Computed values

r2SCAN-L gives orthorhombic NiPt₂Zn (Pmmm) (ferromagnetically ordered) a calculated band gap of 0.0 eV.

DD-RSH-CAM+SOC predicts that rhombohedral AgK₂Rb₃Sb₂ (R3̄m) has a calculated band gap of 1.5 eV.

r2SCAN+D3(BJ)-ATM predicts that hexagonal CSbV₂ (P6₃/mmc) (biaxial ε_∥ = +3%, (0001) plane) has a calculated band gap of 0.0 eV.

PBEsol gives monoclinic CoSbTi₂ (P2₁/m) (in the Zr₂CoSb lattice) a calculated band gap of 0.0 eV.

mBJ gives cubic Ge₂O₆SnTi (Fm3̄m) a calculated band gap of 2.9 eV.

PBEsol predicts that Co5RuCu (I4mm) has a calculated band gap of 0.0 eV.

PBE0-1/3 predicts that orthorhombic GeS has a calculated band gap of 2.9 eV. Experimentally, it has a band gap of 1.6 eV.

BEEF-vdW gives Y4Hf3Zr3O18 (Cm) (at 2.5 GPa) a calculated band gap of 3.0 eV.

HSE06+D3(BJ) gives orthorhombic FGeI₃ (Pnma) (under 4.5 GPa) a calculated band gap of 2.5 eV.

M06-SX gives trigonal AlGa₂N₂P (P3m1) a calculated band gap of 0.0 eV.

DD-RSH-CAM predicts that cubic F₆LiPRb₂ (Fm3̄m) has a calculated band gap of 8.0 eV.

QSGW predicts that rhombohedral BiCd₂O₆Sc (R3) has a calculated band gap of 3.5 eV.

r2SCANh gives hexagonal Al₂P₂Sr (P6₃/mmc) a calculated band gap of 0.8 eV.

RS-DDH gives triclinic Br₆INa (P1̄) a calculated band gap of 2.7 eV.

PBEsol+DMFT gives monoclinic CoFe₈Pd₃ (P2/m) a calculated band gap of 0.0 eV.

SCAN gives monoclinic BiCsF₄ (C2) a calculated band gap of 5.1 eV.

HSE06 predicts that trigonal Mn₄NbO₉Ta (P3c1) has a calculated band gap of 3.1 eV.

ωB97X predicts that hexagonal CrN₂ (P6̄m2) has a calculated band gap of 3.9 eV.

HSE06 predicts that monoclinic HgMg₂SeTe₃Zn (Pm) has a calculated band gap of 1.7 eV.

DD-r2SCANH gives triclinic C₂₄H₂₂N₂O₄ (P1̄) (under 1.5 GPa) a calculated band gap of 3.1 eV.

HSE06 predicts that orthorhombic BiGaHf₂Pt₂ (Fdd2) has a calculated band gap of 1.1 eV.

LAK gives Ag2AuSn (P3m1) a calculated band gap of 0.0 eV.

r²SCAN predicts that Sr2Au3AlPb4 (P-4m2) has a calculated band gap of 0.0 eV.

HSE06 gives monoclinic Pt₂S₄TaTe₂ (C2/m) a calculated band gap of 0.0 eV.

HSE06 predicts that orthorhombic MnV₁₁ (Immm) has a calculated band gap of 0.0 eV.

PBEsol gives orthorhombic Au₂BiIn (Pmma) a calculated band gap of 0.0 eV.

LDA gives hexagonal Ga₄ScZr (P6/mmm) a calculated band gap of 0.0 eV.

HSE06 predicts that orthorhombic In₂STe₂ (Imm2) has a calculated band gap of 1.9 eV.

GW (G0W0 from PBEsol) predicts that rhombohedral InLaS₂ (R3̄m) (biaxial ε_∥ = -3%, (0001) plane) has a calculated band gap of 2.0 eV.

HSE06 gives 2H-CuO₂Y a calculated band gap of 4.0 eV. Experiment gives CuO2Y (phase not stated) an optical gap of 3.5 eV.

r2SCAN+rVV10 predicts that triclinic C₈H₂₄N₆NiO₄ (P1̄) has a calculated band gap of 1.8 eV.

r²SCAN gives monoclinic La₄N₂O₃ (C2/m) (biaxial ε_∥ = +1.6%, (001) plane) a calculated band gap of 2.0 eV.